With r2SCAN, we obtain for interstitial Li in ordered Hf0.5Zr0.5O2 [P21, No. 4] (atomically ordered alloy) (remark: this charge state isn't settled) a net atomic charge of Li from Bader analysis, defect charge state -1 of 0.86 e.